Computed values

When the gas-phase ion-pair formation e⁻ + GaCl2(NMe3) → GaCl2⁻ + NMe3⁺ + e⁻ is calculated with PBE0-D3(BJ)//ωB97X-D3(BJ) (remark: not checked against measurements), the 0 K thermochemical threshold energy is 5.77 eV.
We ran DFT-r2SCAN on Nb on Hf's site next to a vacancy of O in monoclinic HfO2 (P21/c) (on the O site with 3 Hf neighbours at a mean 2.08 Å, net spin 0 μB at charge +3 and 1 μB at charge +2) (remark: the pair isn't bound at some charges; such values missed their lab check) and found that its free-to-bound emission linewidth at 0 K (electron capture in charge state +3) is 0.50 eV.
When the recoil ejection of GeH2 from the surface of Si0.5Ge0.5(100)-(2×1):H surface (initially one H per dimer atom) with HF added at a coverage of 0.8 nm⁻² (kick along the outward normal to the group GeH2 as a whole, which has 1 Ge-Si and 1 Ge-Ge bonds to the surface and whose Ge lies 1.38 Å below the highest atom, 1.22 nm² cell at 0 K) is calculated with DFT-r2SCAN (remark: not checked against measurements), the unrelaxed removal energy of neutral GeH2 (all atoms fixed) is 4.33 eV.
We ran a mean-field microkinetic model on rev-vdW-DF2 (worse than guessing on published processes) on thermal ALD of Mo on Mo(110) using CpMo(CO)2(NO) followed by O3 (doses: 10 Pa for 2 s then 100 Pa for 10 s, with 5 s purges) (remark: this model missed its lab check; the model has no sink for the precursor's carbon, so any that stays limits growth; saturation is unsure, as dense layers rebuild the surface; no growth of Mo, with solid MoO2 favoured; that may be false, as this functional puts deposition too far uphill) and found that its net growth per cycle of molybdenum at a deposition temperature of 100 °C is 0.00 atoms/nm² and its net growth per cycle of molybdenum at a deposition temperature of 200 °C is 0.00 atoms/nm².
We ran RPBE//rev-vdW-DF2 on *CH2CCHCCH → *CHCCHCCH + *H on the Al/Co-terminated CoAl(110) facet (remark: not checked against measurements) and found that its surface reaction energy ΔE, each adsorbate in its own cell is -0.24 eV.
We ran RPBE//r2SCAN+rVV10 on a full inhibitor layer of butyltrihydroxysilane (bound by Si(nBu)(OH)3 → SiC4H11O3* + ½ H2) on bare Cu(111) (1.48 nm² cell, 5.4 molecules per nm²) (remark: r2SCAN+rVV10 missed its lab check on layers' densities and losses) and found that its mean ΔE_rxn per molecule is 1.05 eV and its reaction energy for refilling the vacancy left by the most weakly bound molecule is 2.17 eV.
When cyclic CH2CHCHCHCHCH adsorbed on the Si-terminated (10-11) surface of hexagonal MoSi2 is calculated with rev-vdW-DF2, the shortest C-Si distance (adsorbate C, surface Si) is 1.96 Å and the longest C-C bond length in the adsorbate is 1.55 Å.
When the etch step (*Si)2(*SiH)Si(OH) + HBr(g) → (*Si)2(*SiH)SiBr + H2O(g) (HBr replacing OH) on Si(100)-(2×1):H,OH in which every dimer carries one OH and one H and every OH sits on the same side of the row (1.18 nm² supercell) is calculated with ωB97M-V//r2SCAN+rVV10 (remark: r2SCAN+rVV10 missed its lab check on barriers; a higher saddle may lie on the way; the saddle covers only a later part of the step; the saddle covers only part of the step), the reverse barrier from the adsorbed products is 0.70 eV.
When the gas-phase reaction P(SiMe3)3 → P(SiMe3)2 + SiMe3 is calculated with r2SCAN-D4//PBE0-D3(BJ), the bond dissociation energy at 298 K (as an enthalpy) is 309.3 kJ mol⁻¹.
When the reaction TiCpCl3* + Al(CH3)3* → Al(CH3)3Cl* + TiCpCl2* on Al-terminated γ-TiAl(110) is calculated with RPBE//rev-vdW-DF2 (remark: may include the slab's own magnetism; only an estimate, as no saddle converged), the activation barrier from reactants adsorbed at infinite separation is 0.87 eV.
We ran ωB97M-V/SMD//B3LYP-D4 on the aqueous cleavage of the Si-O bond of Si(OPO(OH)2)(OSiH3)2-OSiH3 (a cluster model of SiO2) by H3PO4 (extra explicit waters: 3, etchant: 1 M, mechanism: associative) (remark: this method missed its lab check) and found that its E_elec(TS3, Si–O cleavage) − ΣE_elec(isolated reactants) is -41.1 kJ mol⁻¹ and its electronic energy of the post-reaction complex with respect to the separated reactants is -64.2 kJ mol⁻¹.
When the gas-phase dissociation HfMeCl3 → HfCl3 + CH3 is calculated with PBE0-D3(BJ)//ωB97X-D3(BJ) (remark: not checked against measurements), the bond dissociation energy D_0 is 3.31 eV.
We ran DFT-r2SCAN on the H-N pair (interstitial H and interstitial N) in Ta (Im-3m) (108-site supercell, 3.74 Å apart, sharing 1 host neighbour, H beside 4 Ta, N beside 6 Ta) (remark: not checked against measurements) and found that its E_bind (> 0 attractive, < 0 repulsive) is 0.026 eV.
When the gas-phase reaction CH3NC(CH3)NCO → CH3NCCH2 + NHCO is calculated with transition-state theory on ωB97M(2)//ωB97M-V with Lindemann falloff (remark: the same calculation in ωB97M-V missed its lab check on main-group rates), the log10 of the rate coefficient in s⁻¹ at 300 °C with N2 as bath gas at 100 Pa is -2.6.
We ran RPBE//rev-vdW-DF2 on the reaction Ni(EtCp)* → Ni(cyclo[C(CHCH3)CHCHCHCH])* + H* on Ni/Si-terminated NiSi(111) (remark: this method puts whole depositions too far uphill) and found that its surface reaction energy ΔE, each adsorbate in its own cell is -0.50 eV.
We ran DFT-r2SCAN on an interstitial Mg atom in a-SiO2 with an OH:Si ratio of 1:6 (charge state q = 0, lowest-energy site per supercell, averaged over supercells) (remark: this method missed its lab check; the glass is a bond-switching model) and found that its nearest-neighbor distance of Mg is 1.82 Å.
We ran RPBE on SiC (P63mc) (4H polytype, in shear on (11-22) along [-1-123], other stresses relaxed) (remark: the same calculation in r2SCAN missed its lab check) and found that its theoretical strength in shear τth (first local maximum of the Cauchy stress) is 30.8 GPa.
When gaseous OsOCl2 (name: dichlorooxoosmium) is calculated with binary-encounter-Bethe (BEB) theory on Hartree-Fock orbitals with an ωB97M-V threshold (remark: not checked against measurements; Hartree-Fock's electronic state may differ from DFT's), the peak value of the total electron ionisation cross-section Q_ion is 11.6 Å² and the E(σ_max) for electron-impact ionization is 79 eV.
We ran r2SCAN+rVV10 on a short-circuited Pd(111)/wurtzite ZnO(0001)/Pd(111) capacitor (8 cation planes thick, fcc Pd strained to fit the film, abrupt single-domain model, at the interface that the polarization points away from) (remark: not checked against measurements) and found that its interlayer spacing between the last cation layer of the film and the first electrode layer is 2.66 Å, its buckling of the first electrode layer is 0.17 Å, its area-normalized Bader charge of the adjacent half-electrode is 2.26 e/nm², its average Bader charge of the film's outermost O atoms is -1.16 e and its maximum height of the film's O atoms above its outermost cation plane is 0.59 Å.
We ran r2SCAN+rVV10 on a Mg atom (in HMgO; bonded to O, and to 3 O of the surface) of the adsorbed product of the step O-Mg(C5H5)* + H2O → O-Mg(OH)* + CpH (earlier: MgCp2 binds at O-H and loses Cp as CpH) on (111) facet of MgO, hydroxylated to 13.1 bridging OH per nm² (adsorption density 1.09 nm⁻²) (remark: the product may have lower forms) and found that its length of the Mg–O bond is 1.84 Å, its shortest adsorbate–surface Mg–O distance is 1.88 Å, its d_max(Mg–O) to the surface is 2.06 Å and its Δz above the uppermost heavy atom of the adsorbate-free surface is 1.2 Å.
We ran PBEsol on rescaled r2SCAN geometries on a free-standing (0001) nanofilm (thickness 1.3 nm) of hexagonal TaN (P-6m2) (thickness 9 atomic layers, two Ta-terminated surfaces, T = 300 K, I ∥ [11-20]) (remark: not checked against measurements; functionals differ widely on its moments) and found that its width-normalised ballistic conductance for a chemical potential shift of -0.2 eV is 10.4 G₀/nm, its width-normalised ballistic conductance for a chemical potential shift of -0.1 eV is 9.95 G₀/nm, its width-normalised ballistic conductance for a chemical potential shift of +0.1 eV is 7.17 G₀/nm and its width-normalised ballistic conductance for a chemical potential shift of +0.2 eV is 5.89 G₀/nm.
When Ru(EtCp)2 adsorbed on hydroxylated monoclinic ZrO2(-111), with 4.5 bridging OH per nm² (coverage 0.75 per nm², intact) is calculated with HSE06-D3//r2SCAN+rVV10 (remark: not checked against measurements), the adsorption energy, defined as E(adsorbate/surface) − E(surface) − E(free adsorbate) is -1.24 eV.
We ran DFT-PBEsol on orthorhombic LaNiSn (Pnma) (r2SCAN-optimized geometry with lattice parameters b < c < a) and found that its ρ₀λ product along a (constant mean free path approximation) is 18.2 ×10⁻¹⁶ Ω m², its (ρ₀λ)_b, constant mean free path is 20.8 ×10⁻¹⁶ Ω m², its (ρ₀λ)_c, constant mean free path is 28.7 ×10⁻¹⁶ Ω m² and its resistivity times electron mean free path (same λ for all states, from the directional mean of the conductivity) is 21.8 ×10⁻¹⁶ Ω m².
When the reaction PtCl2(CO)2* → PtCl2(CO)* + CO* on Si-terminated PtSi(011) (axes b < a < c) is calculated with r2SCAN+rVV10//rev-vdW-DF2 (remark: this method puts whole depositions too far uphill; a pose with a barely broken bond is lower), the surface reaction energy ΔE, each adsorbate in its own cell is -0.62 eV.